rVV10 run on TlMoOI4 in C2 (remark: not the ground state) finished: modulus of rigidity (Hill average) = 10.85 GPa, isotropic Young's modulus in the Voigt–Reuss–Hill (VRH) scheme = 27.32 GPa, largest on-site spin moment = 0.455 μB, Voigt-Reuss-Hill Poisson ratio ν_VRH = 0.259